## magnesium indium telluride (P-42m), start: r²SCAN
derived from G₀W₀@r²SCAN results
calculated absolute difference between the G0W0 band gap and 1.7 eV: 0.13 eV

## K2LiCoH6 (P-3m1)
DFT-r2SCAN results
mass density: 1.97 g cm⁻³
energy above the convex hull of competing phases: -47 meV/atom
cohesive energy: 2.58 eV per atom

## PbBi2O5 (C2/c)
DFT-PBE results
formation energy per atom: -1.0 eV per atom

## copper zinc tin sulfide (I-42m), temperature: 600, doping: 20
DFT-r2SCAN results
electron conductivity effective mass m*c (n = 10²⁰ cm⁻³, T = 600 K): 0.35 m₀
complexity factor (n-type, 10²⁰ carriers/cm³, 600 K): 1.0
peak thermoelectric power factor (PF) for electrons along the most favorable axis at 600 K with a constant relaxation time of 10 fs: 5.1 μW/(cm K²)
conductivity effective mass at a hole concentration of 10²⁰ cm⁻³ and 600 K: 0.99 m₀
p-type Fermi surface complexity factor Nv*K* at 10²⁰ cm⁻³ and 600 K: 3.2
maximum p-type power factor along the best axis at 600 K (τ = 10 fs): 46.1 μW/(cm K²)

## Ba2TaO4 (I4/mmm)
r²SCAN, for the best-conducting or the mean polarisation results
energy of the first plasmon for the polarisation of highest conductivity or averaged over polarisations: 1.96 eV

## KLiZrF6 (F-43m)
DFT-r2SCAN results
calculated energy gap: 7.5 eV

## sphalerite zinc(II) selenide
DD-r²SCANH with spin-orbit coupling results
calculated energy gap: 2.6 eV
observed: band gap 2.7 eV (p-type)

## Sb2S3 (P21/m)
r²SCAN+rVV10 results
frequency of the lowest-lying optic mode at the zone centre: 47 cm^-1
highest optical phonon frequency for q → 0 including the nonanalytic term: 349 cm^-1
average frequency of the IR-active modes: 55 cm^-1

## Y4Ir4B7 (P1)
DFT-r2SCAN results
rms electron velocity at the Fermi level: 2.56 10⁵ m/s

## titanium oxydifluoride (C2/m)
DFT-r2SCAN results
mass density: 3.71 g cm⁻³
cohesive energy: 5.81 eV per atom
observed: TiOF2 (cubic, Pm-3m): density 3.09 g/cm³ (X-ray diffraction)

## Y6NiI10 (P-1)
r²SCAN+rVV10 results
formation energy per atom: -1.4 eV per atom

## NaGa2 (Imma)
DFT-PBEsol results
magnetic moment: 0.0 μB per atom